Calculated properties

TiAlO3 (Pnma, No. 62) by SOGGA → magnetic moment 0.2 μ_B/atom
Y8Fe2InGa5 (I4/mmm) by r²SCAN → magnetic moment 0.2 μ_B/atom
Sc2IrCo (P4/mmm, No. 123) by PBEsol+SOC → magnetic moment 0.1 μ_B/atom
CsCrP2S7 (C2, No. 5) by HISS → magnetic moment 0.3 μ_B/atom
CrPt2Al (P4/mmm, No. 123), on the lattice of CrPt2Ga by r²SCAN+SOC → magnetic moment 0.0 μ_B/atom
MoFe2Pt3 (P4/mmm, No. 123), -2.4% biaxial strain in the (001) plane, other dimensions held by r²SCAN → magnetic moment 1.2 μ_B/atom
AlB2-type PuB2 (P6/mmm), +3% uniaxial strain along [0001] by v2-sregTM (remark: not the ground state) → magnetic moment 1.3 μ_B/atom
MnRu5Ga4 (P4/mmm, No. 123) by PBEsol → magnetic moment 0.2 μ_B/atom
ZrCrP (Pnma, No. 62) by r²SCAN+rVV10 → magnetic moment 0.0 μ_B/atom
YMnC (P42/mmc, No. 131) by PBEsol (remark: not the ground state) → magnetic moment 0.7 μ_B/atom
FeIr3 (Pm-3m), +1.6% uniaxial strain along [001], other dimensions held by BEEF-vdW → magnetic moment 0.0 μ_B/atom
Co6Ag (C2/m, No. 12) by r²SCAN → magnetic moment 1.6 μ_B/atom
B20 CrGe (P213), spins tetrahedral by HSE06 → magnetic moment 0.0 μ_B/atom
Na2IrF6 (P-31m, No. 162), at 2.5 GPa by PBEsol → magnetic moment 0.1 μ_B/atom
Au5CoNi2 (I4/mmm, No. 139) by PBEsol (remark: doubtful) → magnetic moment 0.3 μ_B/atom
Rb2MnH4 (I4/mmm, No. 139) by r²SCAN (remark: not the ground state; doubtful: it relaxed to a cell whose proportions differ from the given one's by over 8%) → magnetic moment 0.7 μ_B/atom